First-principles data

intermetallic Co<sub>3</sub>PdNi<sub>4</sub> in C2/m, under 10 GPa pressure by PET-OMat-S (machine-learned potential) => volume 10.8 Å³/atom
AlGaNi<sub>2</sub>CoFeTi<sub>2</sub> in Pmm2 by PBEsol+DMFT => largest lasting moment of a d shell in the paramagnet 0.577 μB, largest instantaneous moment of a d shell 1.770 μB, mass enhancement of the quasiparticles 1.598
Ga2SiGeO6 in P31m, at 3 GPa by PBEsol => hole mass (harmonic mean over directions) 0.963 m_e
Ga<sub>5</sub>As<sub>2</sub>Sb<sub>3</sub> in I-4m2, uniaxial strain ε = +1.6% along [110] by r²SCANh => calculated band gap 0.71 eV
Zn<sub>4</sub>Ag<sub>4</sub>ScYSr<sub>2</sub> in C2/m by PET-OMat-S (machine-learned potential) => volume 23.3 Å³/atom
hafnium zinc gallium nitride (Hf<sub>4</sub>ZnGaN<sub>2</sub>) in P-6m2 by PET-OMAD-S (machine-learned potential) => volume 15.1 Å³/atom
intermetallic TiCu<sub>3</sub>Al<sub>8</sub> in C222, under 6 GPa pressure by AM05 => density of states within about 0.4 eV of the Fermi level 0.395 states/eV per atom
intermetallic Cs<sub>4</sub>CdZnPb<sub>2</sub> in C2/m by revM06 => calculated smallest direct gap 1.527 eV
intermetallic PuGa in R-3m by v2-sregTM (remark: not the ground state) => density of states within about 0.2 eV of the Fermi level 1.185 states/eV per atom, mean Fermi velocity 2.956 10⁵ m/s, spin polarisation near the Fermi level 38.67 %, largest spin moment on one atom 4.273 μB
rhombohedral AlBiO<sub>3</sub> by HSE06 => energy of formation -2.13 eV/atom
Al<sub>2</sub>AgCuS<sub>2</sub>Te<sub>2</sub> in C2, P1-type order, 50% pairs of dissimilar atoms by Hartree-Fock (remark: doubtful: it includes the strain energy of another functional's geometry) => energy relative to the P1 order with 67% unlike pairs 14.71 meV/atom
C16H24Cl4CuN2 in C2 by HSE06+D3 => largest spin moment on one atom 0.622 μB
In2Ga4Te5Se in Cm, +3% biaxial strain in the (010) plane by HSE06+D3 => calculated band gap 1.61 eV
gallium aluminum arsenide (Ga<sub>4</sub>Al<sub>3</sub>As<sub>7</sub>) in R3, under 6 GPa pressure by PBEsol => volume 21.2 Å³/atom
YCO in C2/m by r²SCAN => volume 14.2 Å³/atom
intermetallic PdPtLiZn in I4/mmm by PET-OMAD-S (machine-learned potential) => shear modulus (Hill average) 53.51 GPa, Young's modulus (Hill average) 141.2 GPa, elastic constant C11 221.1 GPa, elastic constant C12 53.18 GPa, elastic constant C13 108.2 GPa, elastic constant C33 190.9 GPa